{"formula": "CsYP2Se4S3", "sg": "C2", "xc": "r²SCAN+rVV10 shifted to the HSE06 gap", "refractive index in the long-wavelength limit": 2.28, "electronic contribution to the dielectric constant": 5.21, "589 nm refractive index": 2.43, "birefringence in the long-wavelength limit": 0.099, "birefringence Δn at 589 nm": 0.158, "direct absorption onset at α = 1 μm⁻¹ [eV]": 2.74}
{"formula": "Al2SeS2", "sg": "C2/m", "xc": "r²SCAN+rVV10 shifted to the HSE06 gap", "refractive index in the long-wavelength limit": 2.37, "electronic contribution to the dielectric constant": 5.60, "589 nm refractive index": 2.47, "birefringence in the long-wavelength limit": 0.105, "birefringence Δn at 589 nm": 0.123, "Abbe number": 17}
{"formula": "Cs2TlCa2Cl7", "sg": "I4/mmm", "xc": "r²SCAN shifted to the HSE06 gap + spin-orbit coupling", "refractive index in the long-wavelength limit": 1.69, "electronic contribution to the dielectric constant": 2.87, "589 nm refractive index": 1.72, "birefringence in the long-wavelength limit": 0.004, "birefringence Δn at 589 nm": 0.004, "Abbe number": 36}
{"formula": "NH4FrF2", "sg": "Pnma", "xc": "r²SCAN shifted to the HSE06 gap", "refractive index in the long-wavelength limit": 1.50, "electronic contribution to the dielectric constant": 2.24, "589 nm refractive index": 1.51, "birefringence in the long-wavelength limit": 0.012, "birefringence Δn at 589 nm": 0.013, "Abbe number": 80}
{"formula": "K5TcO6", "sg": "C2/m", "xc": "r²SCAN shifted to the HSE06 gap", "refractive index in the long-wavelength limit": 2.05, "electronic contribution to the dielectric constant": 4.22, "589 nm refractive index": 2.22, "birefringence in the long-wavelength limit": 0.023, "birefringence Δn at 589 nm": 0.033, "Abbe number": 7.4}
{"formula": "BiGaIr2S6", "sg": "P21/m", "xc": "r²SCAN shifted to the HSE06 gap", "refractive index in the long-wavelength limit": 3.20, "electronic contribution to the dielectric constant": 10.3, "589 nm refractive index": 3.84, "birefringence in the long-wavelength limit": 0.303, "birefringence Δn at 589 nm": 0.492, "direct absorption onset at α = 1 μm⁻¹ [eV]": 2.00}
{"formula": "BaCuMgF7", "sg": "P21/c", "xc": "r²SCAN shifted to the HSE06 gap", "refractive index in the long-wavelength limit": 1.61, "electronic contribution to the dielectric constant": 2.58, "589 nm refractive index": 1.64, "birefringence in the long-wavelength limit": 0.019, "birefringence Δn at 589 nm": 0.023, "Abbe number": 23}
{"formula": "RaCdOSe", "sg": "P6_3mc", "xc": "r²SCAN+rVV10 shifted to the HSE06 gap", "refractive index in the long-wavelength limit": 2.23, "electronic contribution to the dielectric constant": 4.96, "589 nm refractive index": 2.39, "birefringence in the long-wavelength limit": 0.161, "birefringence Δn at 589 nm": 0.241, "direct absorption onset at α = 1 μm⁻¹ [eV]": 2.46}
{"formula": "La4Rh4O11", "sg": "Pm", "xc": "r²SCAN shifted to the HSE06 gap", "refractive index in the long-wavelength limit": 5.00, "electronic contribution to the dielectric constant": 25.0, "589 nm refractive index": 2.94, "birefringence in the long-wavelength limit": 4.377, "birefringence Δn at 589 nm": 1.086, "direct absorption onset at α = 1 μm⁻¹ [eV]": 0.52}
{"formula": "BaAl2(P2O7)2", "sg": "P-1", "xc": "r²SCAN shifted to the HSE06 gap", "refractive index in the long-wavelength limit": 1.59, "electronic contribution to the dielectric constant": 2.53, "589 nm refractive index": 1.60, "birefringence in the long-wavelength limit": 0.021, "birefringence Δn at 589 nm": 0.022, "Abbe number": 87}
{"formula": "NaCoScCl6", "sg": "P-31c", "xc": "r²SCAN+U shifted to the HSE06 gap", "refractive index in the long-wavelength limit": 1.78, "electronic contribution to the dielectric constant": 3.17, "589 nm refractive index": 1.82, "birefringence in the long-wavelength limit": 0.034, "birefringence Δn at 589 nm": 0.038, "Abbe number": 31}
{"formula": "Sr2La6Cu3IrO16", "sg": "C2/m", "xc": "r²SCAN shifted to the HSE06 gap", "refractive index in the long-wavelength limit": 2.33, "electronic contribution to the dielectric constant": 5.45, "589 nm refractive index": 2.70, "birefringence in the long-wavelength limit": 0.290, "birefringence Δn at 589 nm": 0.701, "direct absorption onset at α = 1 μm⁻¹ [eV]": 1.99}
{"formula": "Cs3Ca2Br7", "sg": "I4/mmm", "xc": "r²SCAN+rVV10 shifted to the HSE06 gap", "refractive index in the long-wavelength limit": 1.70, "electronic contribution to the dielectric constant": 2.90, "589 nm refractive index": 1.73, "birefringence in the long-wavelength limit": 0.005, "birefringence Δn at 589 nm": 0.005, "Abbe number": 36}
{"formula": "C20H18O", "sg": "P-1", "xc": "r²SCAN+rVV10 shifted to the HSE06 gap", "refractive index in the long-wavelength limit": 1.83, "electronic contribution to the dielectric constant": 3.35, "589 nm refractive index": 1.89, "birefringence in the long-wavelength limit": 0.256, "birefringence Δn at 589 nm": 0.304, "Abbe number": 18}
{"formula": "TlDyP2Se6", "sg": "P2_1", "xc": "r²SCAN+rVV10 shifted to the HSE06 gap", "refractive index in the long-wavelength limit": 2.77, "electronic contribution to the dielectric constant": 7.70, "589 nm refractive index": 3.07, "birefringence in the long-wavelength limit": 0.094, "birefringence Δn at 589 nm": 0.096, "direct absorption onset at α = 1 μm⁻¹ [eV]": 2.43}
{"formula": "Rb2AgNbSe4", "sg": "Fddd", "xc": "r²SCAN+rVV10 shifted to the HSE06 gap", "refractive index in the long-wavelength limit": 2.30, "electronic contribution to the dielectric constant": 5.28, "589 nm refractive index": 2.51, "birefringence in the long-wavelength limit": 0.113, "birefringence Δn at 589 nm": 0.148, "direct absorption onset at α = 1 μm⁻¹ [eV]": 2.73}
{"formula": "CuHgMn2O6", "sg": "C2/m", "xc": "r²SCAN+U shifted to the HSE06 gap", "refractive index in the long-wavelength limit": 2.21, "electronic contribution to the dielectric constant": 4.90, "589 nm refractive index": 2.34, "birefringence in the long-wavelength limit": 0.246, "birefringence Δn at 589 nm": 0.287, "direct absorption onset at α = 1 μm⁻¹ [eV]": 3.08}
{"formula": "Sr2ScO3F", "sg": "P4/nmm", "xc": "r²SCAN shifted to the HSE06 gap", "refractive index in the long-wavelength limit": 1.80, "electronic contribution to the dielectric constant": 3.24, "589 nm refractive index": 1.83, "birefringence in the long-wavelength limit": 0.000, "birefringence Δn at 589 nm": 0.002, "Abbe number": 43}
{"formula": "DyCu3S3", "sg": "R-3", "xc": "r²SCAN shifted to the HSE06 gap", "refractive index in the long-wavelength limit": 2.83, "electronic contribution to the dielectric constant": 7.99, "589 nm refractive index": 3.14, "birefringence in the long-wavelength limit": 0.131, "birefringence Δn at 589 nm": 0.221, "direct absorption onset at α = 1 μm⁻¹ [eV]": 2.69}
{"formula": "C4H7GaO8", "sg": "Ibam", "xc": "r²SCAN+rVV10 shifted to the HSE06 gap", "refractive index in the long-wavelength limit": 1.58, "electronic contribution to the dielectric constant": 2.48, "589 nm refractive index": 1.59, "birefringence in the long-wavelength limit": 0.065, "birefringence Δn at 589 nm": 0.068, "Abbe number": 65}
{"formula": "CsKMnF4", "sg": "I4mm", "xc": "r²SCAN+U shifted to the HSE06 gap", "refractive index in the long-wavelength limit": 1.49, "electronic contribution to the dielectric constant": 2.23, "589 nm refractive index": 1.50, "birefringence in the long-wavelength limit": 0.000, "birefringence Δn at 589 nm": 0.000, "Abbe number": 74}
{"formula": "CsBiCuBr6", "sg": "P1", "xc": "r²SCAN+rVV10 shifted to the HSE06 gap", "refractive index in the long-wavelength limit": 2.16, "electronic contribution to the dielectric constant": 4.68, "589 nm refractive index": 2.21, "birefringence in the long-wavelength limit": 0.329, "birefringence Δn at 589 nm": 0.480, "direct absorption onset at α = 1 μm⁻¹ [eV]": 1.74}
{"formula": "TlSeO4", "sg": "R32", "xc": "r²SCAN shifted to the HSE06 gap", "refractive index in the long-wavelength limit": 1.88, "electronic contribution to the dielectric constant": 3.55, "589 nm refractive index": 1.93, "birefringence in the long-wavelength limit": 0.043, "birefringence Δn at 589 nm": 0.051, "Abbe number": 24}
{"formula": "Cs2HfS3", "sg": "Cmcm", "xc": "r²SCAN+rVV10 shifted to the HSE06 gap", "refractive index in the long-wavelength limit": 2.08, "electronic contribution to the dielectric constant": 4.32, "589 nm refractive index": 2.19, "birefringence in the long-wavelength limit": 0.110, "birefringence Δn at 589 nm": 0.186, "Abbe number": 11}